Simulation summary

Ga5 Lu3 Ni1 (space group P-62m) by DFT-r2SCAN => width of the photon-energy interval showing hyperbolic behaviour 0.00 eV, chroma in the L*a*b* color space 5, perceptual lightness L* 79, redness (a*) 3, CIE 1976 colour parameter b* 3, lowest plasma energy ħω_p over all polarisations 3.02 eV
La2CuSi (space group Amm2) by DFT-r2SCAN => heat of formation -0.50 eV/atom
Li3CrV2O6 (space group C2/m) by r2SCAN+U => incompressibility 132 GPa
B4 Mn2 Ti1 (space group Immm) by DFT-r2SCAN => atomic volume 8.5 Å³/atom
Ag4 S1 Te5 (space group Pmmn), (100) surface by DFT-r2SCAN => surface energy σ 0.26 J/m^2
Bi4 Ca1 O9 (space group P2/c) by r2SCAN+rVV10 => density ρ 8.38 g/cm3, energy relative to competing phases 25 meV atom⁻¹, energy of cohesion 4.20 eV/atom
B2 C2 Ca1 (space group I4/mcm) by Boltzmann equation in r2SCAN => ratio of coherence conductivity κc to total lattice thermal conductivity κL at room temperature (BTE with the r2SCAN functional) 1.10 %, r2SCAN Boltzmann-transport lattice thermal conductivity anisotropy (highest/lowest direction) at room temperature 3.10, lattice thermal conductivity along the least conductive direction at room temperature (BTE, r2SCAN) 14.39 W m⁻¹ K⁻¹, mean relative phonon linewidth at room temperature (BTE, r2SCAN) 0.52 %, isotropic average of the lattice thermal conductivity tensor at room temperature (Boltzmann transport, r2SCAN meta-GGA) 34.58 W m⁻¹ K⁻¹, average lattice thermal conductivity at room temperature for a grain size of 20 nm (r2SCAN) 14.6 W m⁻¹ K⁻¹
YMg9Ag3 (space group C2/m) by DFT-r2SCAN => heat of formation -0.14 eV/atom
H1 Na1 O8 P2 V1 (space group Pc) by r2SCAN+U (remark: without scattering by spins) => a-axis lattice thermal conductivity κ_lat at room temperature (r2SCAN+U, phonon BTE) 3.57 W m⁻¹ K⁻¹, lattice contribution to the thermal conductivity along b at room temperature (Peierls–Boltzmann equation, r2SCAN with a Hubbard U correction) 2.53 W m⁻¹ K⁻¹, r²SCAN+U Boltzmann transport lattice thermal conductivity κ_lat along [001] at room temperature 2.32 W m⁻¹ K⁻¹, maximum directional κL at room temperature from the r2SCAN+U phonon Boltzmann transport equation 3.62 W m⁻¹ K⁻¹, directionally averaged isotopically pure lattice thermal conductivity κ_lat at room temperature from the Boltzmann transport equation with r²SCAN+U 2.63 W m⁻¹ K⁻¹
In1 Se2 Y1 (space group R-3m) by DFT-HSE06 => computed Eg 1.25 eV
Ge1 Zr2 (space group I4/mcm), (321) surface by DFT-r2SCAN => surface energy σ 2.10 J/m^2
KSb (space group P21/c) by DFT-r2SCAN => modulus of rigidity 8 GPa, E-modulus 20 GPa
B1 hafnium monocarbide, spin-orbit: if heavy by the Boltzmann equation for a metal (r2SCAN, scaled by Ziman's formula, with PBEsol's spin-orbit correction) => r2SCAN Ziman electron-phonon resistivity at 77 K, SOC-corrected where applicable 1.09 micro-ohm cm
Ca2Sb2S5 (space group P21/c) by a photodiode's simulation (drift-diffusion, with HSE06's gap and AMSET on r2SCAN's bands) => photodiode cut-off frequency 2.46 GHz, bandwidth × quantum efficiency 2.46 GHz, saturation photocurrent density 202.3 A/cm², quantum efficiency at a wavelength of 355 nm 100 %
Ru1 Sn1 (space group P213) by DFT-r2SCAN => computed Eg 0.10 eV
Fe1 Ge2 Mn3 (space group Amm2), (010) surface by DFT-r2SCAN => WF 4.30 eV
Al1 Ga2 In1 O6 (space group C2/c) by DFT-r2SCAN => density ρ 5.69 g/cm3, energy relative to competing phases 38 meV atom⁻¹, energy of cohesion 5.17 eV/atom
Cd4 Se5 Zn1 (space group R3m) by DFT-HSE06 => computed Eg 1.57 eV
Ge1 O4 V1 (space group I41/amd) by DFT-r2SCAN => heat of formation -1.93 eV/atom
dibarium silicate (space group I4/mmm) by r2SCAN0 => heat of formation -2.94 eV/atom [measured: Ba2SiO4 (Pnma): formation enthalpy -544.8 kcal/mol]
hexagonal diamond elemental silicon, (10-13) surface by DFT-r2SCAN => surface energy σ 1.58 J/m^2 [measured: Si (Fd-3m): surface energy 1.24 J/m²]
Al2 Si1 Te1 (space group I-42d) by DFT-r2SCAN => largest principal value of the r2SCAN BTE lattice thermal conductivity tensor at room temperature 16.28 W m⁻¹ K⁻¹, r2SCAN gain in phonon thermal conductivity at room temperature with all elements monoisotopic 5.11 %
C3 F2 Nd6 (space group C2/m), element: F by r2SCAN, harmonic => 1D u_rms(F) at 298 K (r2SCAN) 0.128 Å
RuSi2 (space group Cmce) by DFT-r2SCAN => computed minimum vertical gap between the valence and conduction bands 0.78 eV
Cr1 Fe11 Si4 (space group R-3m) by DFT-r2SCAN => heat of formation -0.17 eV/atom
Mg2 S1 Se1 (space group R-3m) by DFT-r2SCAN => density ρ 3.48 g/cm3, energy relative to competing phases 19 meV atom⁻¹, energy of cohesion 3.78 eV/atom
Ta2SiC (space group P63/mmc) by DFT-r2SCAN => heat of formation -0.57 eV/atom
Os2 Ti3 Zn1 (space group P-3m1), spin-orbit: if heavy by Ziman's formula (on r2SCAN's electron-phonon coupling, with PBEsol's spin-orbit correction) => phonon-limited temperature coefficient of resistivity α (300 K) 0.389 % per K
Ga1 Hf2 Sb3 (space group P-4m2) by the Boltzmann equation for a metal (r2SCAN, scaled by Ziman's formula, with PBEsol's spin-orbit correction) => r2SCAN Ziman electron-phonon resistivity at 77 K, SOC-corrected where applicable 6.76 micro-ohm cm
antiperovskite La3InO (space group Pm-3m) by linear response in r2SCAN => λep (r2SCAN, with any SOC correction) 0.32
V5Ga2C3 (space group R-3m), (01-18) surface by DFT-r2SCAN => surface energy σ 2.31 J/m^2
O1 Se3 Zn4 (space group P-43m) by DFT-HSE06 => heat of formation -0.92 eV/atom